formula  case  functional  remark  Ea(from adsorbed state, 250 °C) in the Arrhenius rate law [eV]  log10 of the forward rate constant from the adsorbed state (s⁻¹) at 250 °C  log10 of the backward rate constant (s⁻¹) at 250 °C  log10 of the reactive sticking probability at 250 °C
amorphous SiO2 with 4.1 OH per nm²  reaction O-H* + Ru(dmbd)(CO)3 → O-Ru(CO)3(dmbd·H)* (Ru(dmbd)(CO)3 = tricarbonyl(2,3-dimethylbutadiene)ruthenium) at a full inhibitor layer of (dimethylamino)trimethylsilane (bound by SiMe3(NMe2) + H* → SiC3H9* + C2H7N; 2.8 per nm²), 1.45 nm² cell, gas at 10 Pa  transition-state theory on rev-vdW-DF2//r²SCAN+rVV10  not checked against measurements; a higher saddle may lie on the way; one patch of a glass that a learned potential made; the slab has a lower form; with estimated vibrations  3.76  -25.2  -3.1  -39.8
bare tungsten(110)  reaction Hf(OiPr)4 → C12H27HfO4* + H* (by C-H scission; Hf(OiPr)4 = tetraisopropoxohafnium), 1.48 nm² periodic slab, gas held at 10 Pa  transition-state theory on optB88-vdW//r²SCAN+rVV10  r2SCAN+rVV10 missed its lab check on sticking probabilities; with estimated vibrations  0.58  7.1  2.6  0.0
amorphous Si3N4 with surface densities of 4.3 NH2 and 4.3 NH per nm²  reaction Ru(tmm)(CO)3 → Ru(tmm)(CO)2* + CO (Ru(tmm)(CO)3 = tricarbonyl(trimethylenemethane)ruthenium) at a full inhibitor layer of CF3COOH (bound by CF3COOH + NH2* → C2O2F3* + NH3; 3.4 per nm²), less one molecule per cell,, 1.16 nm² periodic slab, gas held at 10 Pa  transition-state theory on ωB97M-V//r²SCAN+rVV10  not checked against measurements; an unconfirmed saddle; its edge-sharing tetrahedra may be unusually reactive; one patch of a glass that a learned potential made; the slab has a lower form; with estimated vibrations  1.67  -2.6  6.2  -13.7
bare ruthenium(0001)  reaction Hf(NMe2)4 → C8H23HfN4* + H* (by C-H scission; Hf(NMe2)4 = tetrakis(dimethylamido)hafnium) at a full inhibitor layer of thiophene (bound by thiophene → C4H4S*; 2.5 per nm²), 1.57 nm² periodic slab, gas held at 10 Pa  transition-state theory on optB88-vdW//r²SCAN+rVV10  not checked against measurements; with estimated vibrations  0.57  7.6  11.3  -4.7